Relaxed structures from a DFT study of the aqueous cleavage of the Ga-O bond of Ga(OH)2(H2O)-OGa(OH)2(H2O) (a cluster model of Ga2O3) by H2SO4; 3 further explicit waters, its parts already together

They can include metastable forms and fragments. Learned potentials proposed many of the starting structures.

An intermediate (2 Ga, 16 H, 14 O and 1 S atoms, singlet), relaxed in B3LYP-D4 in a continuum of water:
33
pbc="F F F"
O 0.404 1.951 -2.252
Ga 0.965 2.048 -0.47
O 1.865 3.421 0.346
O -0.468 -3.055 -1.338
O 0.502 0.458 0.481
Ga 0.081 -1.243 -0.456
O 1.681 -1.204 -1.472
O -0.939 -0.256 -1.941
O 0.846 -2.361 1.066
O -2.711 0.7 -0.052
S -2.531 -0.301 1.036
O -1.761 0.315 2.145
O -3.794 -0.869 1.479
O -1.676 -1.435 0.469
O 2.741 1.096 -1.001
O -0.047 -1.468 3.369
O -0.957 2.79 0.037
H 0.56 -2.036 1.979
H 1.254 4.043 0.765
H -0.388 -3.05 -2.307
H -1.389 -3.305 -1.148
H 2.22 -1.998 -1.356
H -1.753 0.096 -1.513
H 1.817 -2.372 1.068
H -0.692 -0.794 3.05
H 1.156 1.842 -2.853
H -0.43 0.578 -2.211
H 2.464 0.131 -1.201
H 3.379 1.053 -0.27
H 0.616 -0.968 3.87
H -0.104 0.6 1.236
H -1.258 3.511 -0.54
H -1.655 2.083 -0.015

An intermediate (2 Ga, 16 H, 14 O and 1 S atoms, singlet), relaxed in B3LYP-D4 in a continuum of water:
33
pbc="F F F"
O 1.134 -0.836 3.277
Ga 0.269 1.115 -1.95
O -1.067 0.817 -3.176
O 0.186 2.509 -0.708
O -0.749 -0.064 -0.422
Ga 0.097 -0.437 1.541
O -1.413 0.196 2.473
O 1.757 -1.006 0.584
O 0.861 1.429 1.494
O -1.225 -4.479 0.601
S -0.473 -3.277 0.266
O 0.973 -3.543 0.093
O -1.02 -2.596 -0.939
O -0.614 -2.289 1.431
O -2.918 1.035 0.452
O 1.33 2.322 -3.327
O 1.712 -0.051 -1.773
H 0.566 -1.047 4.038
H -1.761 0.246 -2.817
H 0.614 1.949 0.637
H -2.489 0.836 1.334
H -1.894 -0.544 2.872
H 1.826 -0.591 -0.355
H 0.538 1.958 2.241
H 0.823 3.077 -3.671
H 1.712 -1.983 0.419
H 1.79 -1.553 3.221
H -0.937 -1 -0.761
H 0.729 3.268 -0.966
H 1.652 1.846 -4.112
H -1.649 0.373 -0.237
H -2.9 2 0.363
H 2.538 0.316 -2.121

The products' complex (2 Ga, 16 H, 14 O and 1 S atoms, singlet), relaxed in B3LYP-D4 in a continuum of water:
33
pbc="F F F"
O -2.259 0.668 -2.105
Ga -0.984 -0.453 -2.907
O -1.639 -1.049 -4.52
O -0.986 1.261 2.625
O -0.526 -1.811 -1.692
Ga 0.13 0.899 0.951
O 1.42 0.65 -0.514
O -0.829 -0.841 0.688
O -1.262 1.803 -0.108
O 2.54 -1.272 3.821
S 1.28 -1.035 3.134
O 0.866 -2.195 2.302
O 1.481 0.145 2.171
O 0.185 -0.651 4.055
O 0.943 2.765 1.248
O 1.955 -1.973 -0.447
O 0.57 0.582 -2.931
H -3.094 0.221 -1.899
H -1.04 -1.685 -4.938
H -1.945 1.173 2.492
H -0.722 0.596 3.321
H 1.066 0.728 -1.472
H -0.766 -1.222 -0.255
H -1.698 1.314 -0.93
H 1.119 -2.076 -0.96
H -0.389 -1.52 1.26
H -1.027 2.7 -0.393
H 0.823 3.126 2.143
H 1.896 2.819 1.058
H 1.701 -2.188 0.472
H -1.034 -2.624 -1.828
H 1.776 -0.285 -0.462
H 0.447 1.431 -3.38

The reactants' complex (2 Ga, 16 H, 14 O and 1 S atoms, singlet), relaxed in B3LYP-D4 in a continuum of water:
33
pbc="F F F"
O -2.751 -1.833 -2.091
Ga -1.506 -0.5 -2.02
O -1.982 1.271 -2.38
O -0.325 2.522 -0.878
O -0.826 -0.189 -0.269
Ga 0.619 1.041 0.111
O -0.272 1.585 1.83
O 1.78 -0.284 1.037
O 2.086 2.425 0.46
O -0.864 -2.2 1.484
S -0.752 -1.663 2.883
O -1.518 -0.375 2.941
O -1.284 -2.625 3.85
O 0.686 -1.363 3.157
O 0.021 -0.847 -3.037
O 1.391 -2.655 -0.116
O 1.602 0.573 -1.586
H 1.794 3.34 0.619
H -1.987 1.485 -3.325
H -1.023 2.139 -1.529
H -0.797 3.131 -0.286
H -0.789 0.835 2.298
H 1.817 -1.128 0.499
H 2.705 2.203 1.177
H 1.07 -2.521 -1.022
H 1.416 -0.606 1.924
H -3.544 -1.611 -1.58
H 0.234 -1.79 -3.108
H 0.317 1.979 2.494
H 0.575 -2.68 0.434
H -0.877 -0.97 0.349
H 1.911 1.339 -2.096
H 1.073 -0.027 -2.228
